Calculated properties

low-density a-InGaZnO4 model with ρ = 5.53 g·cm⁻³, Zn atom (bonded to 4 O; 3.16 Å from the defect) at an O vacancy holding one H (charge -1; as H on metal; the missing O was bonded to 2 In and 1 Ga; nearest metals In at 1.9 Å, Ga at 1.9 Å, In at 2.1 Å, Zn at 3.9 Å and Zn at 3.9 Å); r²SCAN (remark: such values missed their lab check; a learned potential made the glass; metals trap two of the electrons, and in HSE06 such forms are almost never as stable as charge +1); quadrupole coupling C_Q of ⁶⁷Zn -8.5 MHz; field-gradient asymmetry η 0.70